Simulation summary

Compound  Space group  System  Functional  Result  experiment
Tl2InGaTe4  I-42m  -  r²SCAN+rVV10  volumetric mass density 7.21 g cm⁻³; energy relative to the most stable decomposition products 3 meV/atom; energy of cohesion 3.01 eV atom⁻¹  -
AlN3Zr4  P63/mmc  -  r²SCAN  volumetric mass density 6.34 g cm⁻³; energy relative to the most stable decomposition products 22 meV/atom; energy of cohesion 6.67 eV atom⁻¹; Fermi-level density of states 0.24 per eV per atom  -
Ba4GeO  C2/c  -  r²SCAN  volumetric mass density 3.99 g cm⁻³; energy relative to the most stable decomposition products 78 meV/atom; energy of cohesion 3.66 eV atom⁻¹; Fermi-level density of states 0.38 per eV per atom  -
InNbO3  Fd-3m  -  r²SCAN  volumetric mass density 5.74 g cm⁻³; energy relative to the most stable decomposition products 67 meV/atom; energy of cohesion 5.74 eV atom⁻¹; Fermi-level density of states 0.05 per eV per atom  -
HfTeO5  P21/c  -  r²SCAN  volumetric mass density 7.60 g cm⁻³; energy relative to the most stable decomposition products 36 meV/atom; energy of cohesion 5.41 eV atom⁻¹  -
Y4BiSe2  Cmcm  -  r²SCAN  volumetric mass density 6.30 g cm⁻³; energy relative to the most stable decomposition products 20 meV/atom; energy of cohesion 4.86 eV atom⁻¹; Fermi-level density of states 0.45 per eV per atom  -
Be2Er3Ni7  R-3m  -  r²SCAN  volumetric mass density 9.72 g cm⁻³; energy relative to the most stable decomposition products -7 meV/atom; Fermi-level density of states 0.40 per eV per atom  -
Gd7LuNi8O16  P-1  -  HSE06  volumetric mass density 6.52 g cm⁻³; energy relative to the most stable decomposition products 124 meV/atom  -
BFe3Ga  C2/m  -  r²SCAN  volumetric mass density 7.47 g cm⁻³; energy relative to the most stable decomposition products 84 meV/atom; energy of cohesion 4.71 eV atom⁻¹; Fermi-level density of states 0.37 per eV per atom  -
HfPd  Cmcm  -  r²SCAN  volumetric mass density 12.80 g cm⁻³; energy relative to the most stable decomposition products -8 meV/atom; energy of cohesion 5.92 eV atom⁻¹; Fermi-level density of states 0.57 per eV per atom  -
CrSiV6  Pm-3  -  r²SCAN  volumetric mass density 6.20 g cm⁻³; energy relative to the most stable decomposition products 24 meV/atom; energy of cohesion 4.76 eV atom⁻¹; Fermi-level density of states 0.53 per eV per atom  -
HfNTi4  C2/c  -  r²SCAN  volumetric mass density 6.72 g cm⁻³; energy relative to the most stable decomposition products 50 meV/atom; energy of cohesion 5.68 eV atom⁻¹; Fermi-level density of states 0.60 per eV per atom  -
Zr39C26H  R3  without spin polarization  r²SCAN  volumetric mass density 6.28 g cm⁻³; energy of cohesion 7.25 eV atom⁻¹; Fermi-level density of states 0.372 per eV per atom  -
NaO4ScTi  Pnma  -  r²SCAN+rVV10  volumetric mass density 3.87 g cm⁻³; energy relative to the most stable decomposition products 22 meV/atom; energy of cohesion 6.37 eV atom⁻¹  -
Au2O8Sr5  I4/mmm  -  r²SCAN  volumetric mass density 7.07 g cm⁻³; energy relative to the most stable decomposition products -32 meV/atom; energy of cohesion 4.77 eV atom⁻¹  -
PdY3  Pnma  -  r²SCAN+rVV10  volumetric mass density 5.56 g cm⁻³; energy relative to the most stable decomposition products -10 meV/atom; energy of cohesion 4.84 eV atom⁻¹; Fermi-level density of states 0.92 per eV per atom  -
LuMn2Si2  I4/mmm  -  r²SCAN  volumetric mass density 7.44 g cm⁻³; energy relative to the most stable decomposition products -49 meV/atom; energy of cohesion 4.63 eV atom⁻¹; Fermi-level density of states 0.37 per eV per atom  -
InSSb  C2/m  -  rev-vdW-DF2  volumetric mass density 5.05 g cm⁻³; energy relative to the most stable decomposition products 54 meV/atom  -
Hf2N3Ti  I4/mmm  -  r²SCAN  volumetric mass density 11.22 g cm⁻³; energy relative to the most stable decomposition products 32 meV/atom; energy of cohesion 7.23 eV atom⁻¹; Fermi-level density of states 0.34 per eV per atom  -
Ga3Tb2Zn2  Cmcm  -  r²SCAN  volumetric mass density 8.05 g cm⁻³; energy relative to the most stable decomposition products 7 meV/atom; Fermi-level density of states 0.28 per eV per atom  -
Al2Ca  Imma  -  r²SCAN  volumetric mass density 2.30 g cm⁻³; energy relative to the most stable decomposition products 32 meV/atom; energy of cohesion 3.42 eV atom⁻¹; Fermi-level density of states 0.31 per eV per atom  Al2Ca (Fd-3m): density = 2.405 g/cm³ (X-ray density)
AsSe3Y4  I4/mmm  -  r²SCAN  volumetric mass density 5.75 g cm⁻³; energy relative to the most stable decomposition products 2 meV/atom; energy of cohesion 5.37 eV atom⁻¹; Fermi-level density of states 0.40 per eV per atom  -
fergusonite yttrium orthoniobate  -  -  r²SCAN+rVV10  volumetric mass density 5.57 g cm⁻³; energy relative to the most stable decomposition products -116 meV/atom; energy of cohesion 7.25 eV atom⁻¹  density = 5.52 g/cm³
In2TeSe2  I41md  -  r²SCAN  volumetric mass density 4.84 g cm⁻³; energy relative to the most stable decomposition products -7 meV/atom; energy of cohesion 3.04 eV atom⁻¹  -